First-principles data

PtSTe in C2/m, #12, neutral S_Te, supercell of 36 atoms by rVV10 → DOS near EF (about ±0.4 eV) 0.309 states/eV per atom
W2B3(100) surface in Imm2, #44, slab thickness = 4.5 Å by N12 → vacuum work function 4.72 eV
tantalum heminitride (Ta2N) in P-31m, #162, O_N (site 2 of 2), 1/9 substitution by r2SCAN → ΔE_sub -0.28 eV
CoRuCaAs2 in I-4m2, #119 by PBEsol → lattice constant a 3.963 Å, unit-cell edge length c 10.74 Å, mass per unit volume 6.889 g/cm³, average nearest-neighbor distance ⟨dNN⟩ 2.516 Å, shortest interatomic distance d_min 2.361 Å
Au3K3As2 in R-3m, #166, Cd_Au, 1/12 substitution by HSE06 → theoretical maximum gap around the Fermi energy 1.482 eV, theoretical highest occupied to lowest unoccupied eigenvalue gap 0.000 eV
Bi2Mg2Ba(101) surface in I4/mmm, #139, slab thickness = 8.8 Å by HSE06 → theoretical minimum direct energy gap 1.253 eV
PtIr2(0001) surface in P-3m1, #164, slab thickness = 13.4 Å by r2SCAN+SOC → vacuum work function 5.64 eV
Ga3MgBa(100) surface in I-4m2, #119, slab thickness = 11.3 Å by HISS → vacuum work function 3.57 eV
WCuAl in P3112, (0001) surface, 10.6 Å film by rMS-RPBEl → DOS near EF (about ±0.2 eV) 0.687 states/eV per atom
AlGaSTeSe in P1, #1 by PET-OMAD-S (machine-learned potential) → volume 25.7 A^3/atom
AlGaIn2O6 in P1, #1, neutral V_O (next to 2 Al and 1 In), relative to the pure elements, supercell of 30 atoms by r2SCAN → energy of formation 3.95 eV
Mg3Y3PtPd2 in P-62m, (10-10) surface, 6.3 Å film by WC → DOS near EF (about ±0.2 eV) 0.736 states/eV per atom
Pt5Fe4(110) surface in I4/mmm, #139, slab thickness = 5.7 Å by PBEsol → surface formation energy 2.62 J/m²
In3Pt2 in P-3m1, #164, Na_In (6-fold site), 1/18 substitution by PBEsol → DOS near EF (about ±0.4 eV) 0.243 states/eV per atom
AlMn2O6(10-10) surface in P-31m, #162, slab thickness = 8.1 Å by HSE06 (remark: doubtful) → theoretical band gap 0.81 eV
CaPd6Bi in P4/mmm, Sr substituting for Ca, 1 in 4 by r2SCAN → lattice constant a 4.120 Å, unit-cell edge length c 8.164 Å, average of the 12 shortest interatomic distances from the doping site 2.971 Å, atomic volume change ΔΩ/Ω0 1.130 %